First-principles data

According to r²SCAN+rVV10, Au2 Bi1 Sb1 Se4 in Cc (lattice fixed to that of Au2BiSbS4) has a mean electron mass of 0.57 m_e.